DFT results

F4 Mo1 O2 Sn1 (P4̄2₁m, no. 113) by r2SCAN → volume 17.1 Å³/atom
K1 Tl1 (Cmce, no. 64) by r2SCAN → volume 40.1 Å³/atom
F1 O2 Os1 (P4/mmm, no. 123) by r²SCAN+rVV10 → volume 13.8 Å³/atom
Au4 Ba1 Mg2 Si2 (P4/mmm, no. 123) by PBEsol → volume 19.2 Å³/atom